Simulation summary

Compound; Symmetry; System; Functional; Calculated band gap [eV]
(110) tetragonal Y2ScCu3 surface; P4/mmm, tetragonal; t_film = 9.5 Å; r2SCAN+D3(BJ)-ATM; 0.00